Simulation summary

Mn17S18 (R-3m) by r2SCAN -> mean atoms-in-molecules (AIM) basin volume for Mn 10.8 Å3, mean atoms-in-molecules (AIM) basin volume for S 23.1 Å3
Cu4La4Cs2S9 (C2/m) by r2SCAN+rVV10 -> mean atoms-in-molecules (AIM) basin volume for Cs 35.0 Å3, mean atoms-in-molecules (AIM) basin volume for La 20.8 Å3, mean atoms-in-molecules (AIM) basin volume for Cu 15.0 Å3, mean atoms-in-molecules (AIM) basin volume for S 29.0 Å3